At the PBEsol level, a (10-10) film of RuZn2Si (about 10 Å thick (on the ordered crystal's own axes)) shows a lattice parameter a of 3.976 Å, a b-axis length of 8.411 Å, an average nearest-neighbour interatomic distance of 2.403 Å and a distance between the outermost atomic planes of 9.030 Å. At the PBEsol level, SrCaNi3 (11-20) (#156) (film thickness 6.0 Å) shows a vacuum work function of 3.2 eV. At the r2SCAN+SOC level, Sn on the Si site in SrAuSi (#187) (1 in every 8 substituted) (remark: doubtful) shows a substitution energy of 0.0 eV. At the PBEsol level, the (110) surface of CoPt2Pd (P4/mmm) (3.8 Å film) (remark: doubtful) shows a spin polarization around the Fermi energy of -38.31 %. At the SevenNet-l3i5 (machine-learned potential) level, NbNiSi (Pnma) shows a formation enthalpy of -0.8 eV per atom. According to evGW@r2SCAN, LiAlSiGeO6 (P2) has a computed band gap Eg of 8.6 eV. According to PBEsol, Hf2RuAl3 (#194) has a bulk modulus B0 of 154 GPa. According to r2SCAN, Ni2GaGe2 (#59) has a computed band gap Eg of 0.0 eV. At the r2SCAN+SOC level, Hf5Si3 (#193) shows an electronic DOS in a window of about ±0.4 eV centered on the Fermi energy of 0.471 states/eV per atom. At the PET-OMAD-S (machine-learned potential) level, Bi4SeS2 (C2/m) (remark: doubtful: it includes the strain energy of another functional's geometry) shows an excess enthalpy over a mechanical mixture of R-3m Bi4Se3 and R-3m Bi4S3 of 9.565 meV per atom. At the PBEsol level, Pb4SnS2Se3 (11-20) (#166) (film thickness 4.2 Å) shows an E_vac − E_CBM of 3.3 eV. At the r2SCAN level, Fe6In2Sn3Pb (#44) (remark: not the ground state) shows an electronic DOS in a window of about ±0.4 eV centered on the Fermi energy of 0.514 states/eV per atom, a spin polarization around the Fermi energy of -27.84 %, a Voigt–Reuss–Hill shear modulus of 51.84 GPa, a Hill-averaged Young's modulus of 128.2 GPa, a maximum site-projected spin moment of 2.569 μ_B and an excess enthalpy over a mechanical mixture of P6/mmm Fe3InSn2 and P6/mmm Fe3InPb2 of 6.95 meV per atom. According to HISS, the (010) surface of Sc3Ga2N5 (Immm) (8.9 Å film) has an ionization energy of 4.9 eV. According to r2SCAN, a (100) film of V4N3 (about 8 Å thick, with Cr for the outermost V) (remark: doubtful) has a net spin moment of 0.7 μB per atom. According to r2SCAN, Sn substituting for Al in LuIrAl (P-62m) (11.1% Sn) has a lattice parameter a of 6.989 Å, a cell length c of 3.910 Å, an average distance from the dopant site to its 12 nearest neighbors of 3.000 Å and a per-atom volume change ΔV/V0 of 1.214 %. According to PET-MAD-S 1.6 (machine-learned potential), AgSnCl3 (#148) has a lowest Γ-point phonon frequency excluding acoustic modes (imaginary reported as negative) of 40.39 cm-1.